trigonal Au₂In₃ (P3̄m1, trigonal); PBEsol; formation energy: -0.17 eV/atom
cubic Ca₃ZnO (Pm3̄m, cubic); SCAN; formation energy: -1.36 eV/atom